Ir-Rh compound Ir<sub>5</sub>Rh<sub>4</sub> in Immm, (001) facet, 11.4 Å film; hybrid DFT (HSE06); computed band gap 0.00 eV
NbWSSe3 in Pmn21, sheet, 3 layers; HSE06+D3(BJ); computed band gap 0.00 eV